First-principles data

amorphous Al2O3 with 7.2 OH groups/nm², surface Al atom (bonded to 5 O, and to O of the adsorbate; 2.0 Å below the adsorbate-free surface's top heavy atom) beside intact adsorbed EtOH, coverage 0.90 per nm² / r2SCAN ΔSCF on r2SCAN+rVV10 geometries (remark: one small patch, and a learned potential made the glass; the surface is metastable, as it has a lower form; its calibration, in a metal, may not carry over) / Al 2p3/2 BE (vs. E_vac of the adsorbate-free surface, one-point calibration to experiment) 80.00 eV